Simulation summary

Br6 Tl2 U1 (space group No. 2) / r2SCAN+rVV10 / μ_0M_s 0.076 T
ordered CrTeI$_{0.5}$Cl$_{0.5}$ (space group Pmm2) / r2SCAN+rVV10 / μ_0M_s 0.43 T / Fermi-level spin polarization 67 %
La$_3$PtGa$_3$ (space group Imm2) / r2SCAN / μ_0M_s 0.028 T / Fermi-level spin polarization -4 %
Sc$_2$Ti$_3$Ge$_4$ (space group P2$_1$/c) / r2SCAN / μ_0M_s 0.12 T / Fermi-level spin polarization 1 %
NiAs-type CrTe (space group P63/mmc) / r2SCAN / μ_0M_s 0.98 T / Fermi-level spin polarization 100 % [experiment: saturation magnetisation = 0.31 T (hexagonal pyrrhotite structure, 298 K)]
FePd$_2$Au (space group P4/mmm) / r2SCAN / μ_0M_s 0.75 T / Fermi-level spin polarization -40 %
Na$_2$MnSb$_2$S$_6$ (space group C2/m) / r2SCAN / μ_0M_s 0.16 T / Fermi-level spin polarization 27 %
CsEu$_2$Cl$_6$ (space group P$\bar{3}$1m) / r2SCAN+rVV10 / μ_0M_s 0.46 T / Fermi-level spin polarization 100 %